Within r²SCAN, an ordered alloy with La on 1 of 16 Cu sites in Cu (Fm$\bar{3}$m) (charge-neutral Cu$_{15}$La supercell (Im-3m) under uniaxial tensile stress along [110]) is found to have a spacing of the Cu-Cu neighbours stretched most by the load at 5.6% strain in tension of 3.025 angstrom, a spacing of the Cu-Cu neighbours stretched most by the load at 6.2% strain in tension of 3.050 angstrom and a spacing of the Cu-Cu neighbours stretched most by the load at 7.5% strain in tension of 3.096 angstrom.